Simulation summary

Task: estimate the r2SCAN+rVV10 result for a-Ge45S55 (remark: a learned potential made the glass; this method failed its lab check; its conductivities tend to be low).
Answer: Allen–Feldman κ at 100 K 0.202 W/m·K, Allen–Feldman κ at 150 K 0.227 W/m·K, Allen–Feldman κ at 200 K 0.240 W/m·K, Allen–Feldman κ at 250 K 0.247 W/m·K, Allen–Feldman κ at 400 K 0.256 W/m·K and Allen–Feldman κ at 500 K 0.258 W/m·K

Q: What does r2SCAN+rVV10 give for a-Ge39Te7Se54 (remark: a learned potential made the glass; this method failed its lab check; its conductivities tend to be low)?
A: The Allen–Feldman κ at 600 K is 0.159 W/m·K.

Task: estimate the r2SCAN+rVV10 result for amorphous Si16Te84 (remark: a learned potential made the glass; this method failed its lab check; its conductivities tend to be low).
Answer: Allen–Feldman κ at 100 K 0.116 W/m·K, Allen–Feldman κ at 150 K 0.120 W/m·K, Allen–Feldman κ at 200 K 0.122 W/m·K, Allen–Feldman κ at 250 K 0.123 W/m·K, Allen–Feldman κ at 400 K 0.124 W/m·K and Allen–Feldman κ at 500 K 0.124 W/m·K

Q: What does r2SCAN+rVV10 give for a-(SiO2)0.503(Al2O3)0.195(TiO2)0.239(B2O3)0.063 (remark: a learned potential made the glass; this method failed its lab check; its conductivities tend to be low)?
A: The Allen–Feldman κ at 100 K is 0.454 W/m·K, the Allen–Feldman κ at 150 K is 0.644 W/m·K, the Allen–Feldman κ at 200 K is 0.779 W/m·K, the Allen–Feldman κ at 250 K is 0.877 W/m·K, the Allen–Feldman κ at 400 K is 1.05 W/m·K and the Allen–Feldman κ at 500 K is 1.11 W/m·K.

Q: What does r2SCAN+rVV10 give for a-Hf0.7La0.23Y0.07O0.868N0.655 (remark: a learned potential made the glass; this method failed its lab check; its conductivities tend to be low)?
A: The Allen–Feldman κ at 100 K is 0.400 W/m·K, the Allen–Feldman κ at 150 K is 0.529 W/m·K, the Allen–Feldman κ at 200 K is 0.625 W/m·K, the Allen–Feldman κ at 250 K is 0.694 W/m·K, the Allen–Feldman κ at 400 K is 0.803 W/m·K and the Allen–Feldman κ at 500 K is 0.837 W/m·K.

Task: estimate the r2SCAN+rVV10 result for a-(ZrO2)0.408(HfO2)0.366(TiO2)0.178(La2O3)0.047 (remark: a learned potential made the glass; this method failed its lab check; its conductivities tend to be low).
Answer: Allen–Feldman κ at 100 K 0.422 W/m·K, Allen–Feldman κ at 150 K 0.600 W/m·K, Allen–Feldman κ at 200 K 0.733 W/m·K, Allen–Feldman κ at 250 K 0.828 W/m·K, Allen–Feldman κ at 400 K 0.978 W/m·K and Allen–Feldman κ at 500 K 1.02 W/m·K

Q: What does r2SCAN+rVV10 give for amorphous Si44Ca40Al16 oxide (remark: a learned potential made the glass; this method failed its lab check; its conductivities tend to be low)?
A: The Allen–Feldman κ at 600 K is 0.975 W/m·K.

Q: What does r2SCAN+rVV10 give for amorphous Si69La21Al10 oxynitride with 50% N (remark: a learned potential made the glass; this method failed its lab check; its conductivities tend to be low)?
A: The Allen–Feldman κ at 600 K is 1.07 W/m·K.